Simulation summary

According to MACE-MPA-0 (machine-learned potential), Fe2Co4Pd in R3m, No. 160 has a volume of 12.1 Å³/atom. According to GGA-PBEsol, Ba3SrNb2O9 in P-3m1, No. 164 ([11-20] axis strained by +2.4%, remaining dimensions unchanged) (remark: doubtful: the result may have an error that comes from the set-up or the analysis) has a mean electron mass of 0.92 m_e. At the r²SCAN+D3(BJ) level, NbW3S3Se5 in P3m1, No. 156 (at 2 gigapascals) shows a volume of 19.1 Å³/atom. At the r2SCAN meta-GGA level, NbCo3NiAg in R3m, No. 160 shows a net moment of 0.70 μB/atom. According to DFT-LDA, carbon tetrachloride (CCl4) in I-42m, No. 121 has a mean electron mass of 1.39 m_e. At the v2-sregTM level, vanadium ditelluride (VTe2) in Pnnm, No. 58 (remark: not the ground state) shows a density of states within about 0.2 eV of the Fermi level of 0.408 states/eV per atom and a largest spin moment on one atom of 1.088 μB. According to rVV10, C10H18 in P21/c, No. 14 (at 2 gigapascals) has a hole mass (harmonic mean over directions) of 1.830 m_e. At the HISS level, TiV2Mo in Fm-3m, No. 225 shows a volume of 14.4 Å³/atom.